Simulation summary

[r2SCAN] RhPdP (Pnma), (001) surface: E_vac − E_F = 4.74 eV
[r2SCAN] NiAg6Al2 (I4/mmm), (110) surface plane, spin-paired calculation: E_vac − E_F = 4.37 eV
[PBEsol] Zr2Hg3 (I4/mmm), (001) surface: E_vac − E_F = 4.21 eV
[r2SCAN] Fe3Al2 (Pmmm), (150) surface plane: E_vac − E_F = 4.53 eV
[r2SCAN] AlB2-type lutetium diboride, (11-21) surface plane: E_vac − E_F = 3.07 eV
[r2SCAN] RuPtSn2 (P-3m1), (10-11) surface: E_vac − E_F = 4.28 eV
[r2SCAN] Ta8CuAu3 (P4/mmm), (001) surface: E_vac − E_F = 4.58 eV
[r2SCAN] Mg26TiO27 (Fm-3m), (100) surface plane: E_vac − E_F = 1.99 eV
[r2SCAN] PtMo2N3 (P-6m2), (11-22) surface: E_vac − E_F = 3.64 eV
[r2SCAN] BaIrSb2 (Cmcm), (110) surface plane: E_vac − E_F = 2.76 eV
[r2SCAN] HfZr2 (Cmcm), (010) surface plane: E_vac − E_F = 3.77 eV
[r2SCAN] Cu6AgAu5 (C2/m), (110) surface plane: E_vac − E_F = 4.67 eV
[r2SCAN] Zr24O7N20 (P-31m), (0001) surface plane: E_vac − E_F = 4.40 eV
[r2SCAN] Re2AlGe (P4mm), (110) surface plane: E_vac − E_F = 4.45 eV
[r2SCAN] Ta2S (P2/c), (100) surface plane: E_vac − E_F = 4.48 eV
[r2SCAN] Ti2W (P-3m1), (10-10) surface: E_vac − E_F = 3.40 eV
[r2SCAN] KNi2P4 (I4/mmm), (211) surface plane, spin-paired calculation: E_vac − E_F = 4.07 eV
[r2SCAN] ZrSi (Pnma), (310) surface: E_vac − E_F = 4.08 eV
[r2SCAN+rVV10] KLa2Te3 (Immm), (130) surface plane: E_vac − E_F = 2.76 eV
[r2SCAN] Hf5Ge4 (Pnma), (121) surface plane: E_vac − E_F = 4.21 eV
[r2SCAN] Zr12O4N9 (R-3m), (0001) surface plane: E_vac − E_F = 4.52 eV
[r2SCAN] Ta13ZnC14 (R-3), (10-11) surface plane: E_vac − E_F = 4.13 eV
[PBEsol] Na2Hf3N4 (R-3m), (0001) surface plane: E_vac − E_F = 3.48 eV
[r2SCAN] ScGa2Al (P4/mmm), (111) surface: E_vac − E_F = 4.32 eV
[r2SCAN] ZrCuGe2 (P4/nmm), (101) surface: E_vac − E_F = 4.90 eV
[r2SCAN] Co2B (I4/mcm), (332) surface: E_vac − E_F = 4.90 eV
[r2SCAN] Re3Co (P63/mmc), (10-10) surface plane: E_vac − E_F = 4.83 eV
[r2SCAN+rVV10] L12 MgPt3, (111) surface plane: E_vac − E_F = 4.90 eV
[r2SCAN] manganic oxide (Pbcn), (100) surface plane: E_vac − E_F = 5.53 eV
[r2SCAN] Al2Ti5N3 (R-3m), (01-12) surface plane: E_vac − E_F = 3.76 eV
[r2SCAN] titanium trialuminide (R-3m), (10-17) surface plane: E_vac − E_F = 4.19 eV
[r2SCAN] Ta10C9 (C2/m), (023) surface plane: E_vac − E_F = 3.76 eV